DFT results

vdW-DF-cx predicts that K2VBr6 (Fm-3m) (ISPIN = 1) (remark: doubtful: it includes the strain energy of another functional's geometry) has an energy relative to the ferromagnetic start of 210.1 meV per V atom. r2SCAN gives Fe6Cu3PdNi2 (P4/mmm) (-1.5% (001) biaxial strain) a density of states within about 0.4 eV of the Fermi level of 0.608 states/eV per atom, a spin polarisation near the Fermi level of -54.98 %, a largest spin moment on one atom of 3.025 μB, an energy relative to the unstrained cell of 4.206 meV/atom and a mean in-plane stress, positive in tension of -3.881 GPa.